First-principles data

Task: estimate the r²SCAN result for an O atom (bonded to 2 In and 1 Ga; 2.39 Å from the defect) at an O vacancy (charge 0; the missing O was bonded to 3 In and 1 Ga; nearest metals In at 1.5 Å, In at 2.1 Å, In at 2.4 Å, Ga at 2.8 Å and In at 3.7 Å) in amorphous InGaZnO4 generated with a cooling rate of 270 K/ps (remark: such values missed their lab check; a learned potential made the glass).
Answer: ¹⁷O quadrupolar coupling constant C_Q 3.89 MHz and EFG tensor asymmetry 0.68